First-principles data

orthorhombic MoNbTe<sub>8</sub>W<sub>2</sub> [Pmm2], Sb<sub>Te</sub> (next to 1 Nb and 2 W), 1 in 16 by rev-vdW-DF2 -> density of states within about 0.4 eV of the Fermi level 0.389 states/eV per atom
monoclinic LaMg<sub>4</sub>Zn<sub>8</sub> [C2/m], Li<sub>Mg</sub>, 1 in 8 by vdW-DF -> density of states within about 0.4 eV of the Fermi level 0.311 states/eV per atom
NiAs-type AlAs [P6<sub>3</sub>/mmc], Ge<sub>As</sub>, 1 in 36 by rVV10 -> density of states within about 0.4 eV of the Fermi level 0.259 states/eV per atom
monoclinic Ir<sub>3</sub>Ru [C2/m], neutral V<sub>Ir</sub> (site 1 of 3), 32-atom cell by DFT-HSE06 -> density of states within about 0.4 eV of the Fermi level 0.730 states/eV per atom
hexagonal As<sub>3</sub>MnRh<sub>6</sub>Si [P-6m2] by DFT-HSE06 -> density of states within about 0.4 eV of the Fermi level 0.318 states/eV per atom, spin polarisation near the Fermi level -6.67 %, largest spin moment on one atom 4.631 μB
ZnGa8Al2 [Cmmm], Pb substituting for Al, 1 in 6 by r2SCAN+rVV10 (remark: doubtful: the cells may differ in a second way, such as a distortion that only some of them made, so their differences needn't come from the stated change) -> density of states within about 0.4 eV of the Fermi level 0.337 states/eV per atom
W4Ni3 [P1], Nb substituting for W (site 2 of 4), 1 in 16 by DFT-HSE06 -> density of states within about 0.4 eV of the Fermi level 0.625 states/eV per atom
LaMn12 [I4/mmm] by DFT (LDA) -> density of states within about 0.4 eV of the Fermi level 1.831 states/eV per atom, spin polarisation near the Fermi level 20.58 %, largest spin moment on one atom 1.251 μB